Computed values

SbI3Br2Cl6 (P-1, triclinic), pressurized to 6 GPa
functional: r2SCAN+D3(BJ)
remark: without LO-TO splitting
highest-frequency Γ mode without LO–TO splitting: 390 1/cm